AgCr3O8 (C2/m) was studied in r2SCAN+U, where its shear modulus G equals 29 GPa and its modulus of elasticity in tension equals 74 GPa.
Y3Cu2 (Cmmm) was studied in r2SCAN+rVV10, where its shear modulus G equals 22 GPa and its modulus of elasticity in tension equals 58 GPa.
Be2Sn2As3P (C2) was studied in r2SCAN+rVV10, where its shear modulus G equals 49 GPa and its modulus of elasticity in tension equals 120 GPa.
ZnSe2 (zinc diselenide) (P-421m) was studied in DFT (r2SCAN), where its shear modulus G equals 15 GPa and its modulus of elasticity in tension equals 35 GPa.
Within r2SCAN+U, CuMnPO4 (Cmcm) is found to have a shear modulus G of 49 GPa and a modulus of elasticity in tension of 131 GPa.
Within DFT (r2SCAN), TmZnAsO (P4/nmm) is found to have a shear modulus G of 40 GPa and a modulus of elasticity in tension of 104 GPa.
Within DFT (r2SCAN), Ruddlesden–Popper Sr4Ti3O10 is found to have a shear modulus G of 99 GPa and a modulus of elasticity in tension of 247 GPa.
Within DFT-PBEsol, Ti4GeN2 (Cmcm) is found to have a shear modulus G of 114 GPa and a modulus of elasticity in tension of 288 GPa.
Within DFT (r2SCAN), Sr2PtAs2 (Immm) is found to have a shear modulus G of 30 GPa and a modulus of elasticity in tension of 77 GPa.
Within DFT (r2SCAN), NdPdBi (F-43m) is found to have a shear modulus G of 40 GPa and a modulus of elasticity in tension of 102 GPa.
Within DFT (r2SCAN), Be2SnSiSb4 (I-4) is found to have a shear modulus G of 39 GPa and a modulus of elasticity in tension of 94 GPa.
Rb2Zn5As4 (Cmcm) was studied in DFT (r2SCAN), where its shear modulus G equals 32 GPa and its modulus of elasticity in tension equals 79 GPa.
BiNiO(AsO4) (P-1) was studied in r2SCAN+U, where its shear modulus G equals 41 GPa and its modulus of elasticity in tension equals 104 GPa.
Within DFT (r2SCAN), Zr8C3N2 (C2/m) is found to have a shear modulus G of 97 GPa and a modulus of elasticity in tension of 243 GPa.
Au2ThF8 (P-1) was studied in r2SCAN+rVV10, where its shear modulus G equals 18 GPa and its modulus of elasticity in tension equals 46 GPa.
Within r2SCAN+rVV10, MgHg2Cd2Te5 (R3m) is found to have a shear modulus G of 13 GPa and a modulus of elasticity in tension of 36 GPa.
Y2Cu2Ge3 (Cmcm) was studied in DFT (r2SCAN), where its shear modulus G equals 58 GPa and its modulus of elasticity in tension equals 147 GPa.
SrLaZnRuO6 (P21) was studied in DFT (r2SCAN), where its shear modulus G equals 62 GPa and its modulus of elasticity in tension equals 165 GPa.
Within DFT (r2SCAN), Sr4FeIrO8 (Cmmm) is found to have a shear modulus G of 58 GPa and a modulus of elasticity in tension of 150 GPa.
ZrCu2Al5 (I4/mmm) was studied in DFT (r2SCAN), where its shear modulus G equals 79 GPa and its modulus of elasticity in tension equals 194 GPa.
Sc2InS (P63/mmc) was studied in DFT (r2SCAN), where its shear modulus G equals 50 GPa and its modulus of elasticity in tension equals 125 GPa.
Within DFT (r2SCAN), DyPt8P2 (C2/m) is found to have a shear modulus G of 53 GPa and a modulus of elasticity in tension of 146 GPa.
Y2Ni3Si5 (Ibam) was studied in DFT (r2SCAN), where its shear modulus G equals 84 GPa and its modulus of elasticity in tension equals 211 GPa.
Hf7ZrO16 (P-1) was studied in DFT (r2SCAN), where its shear modulus G equals 102 GPa and its modulus of elasticity in tension equals 262 GPa.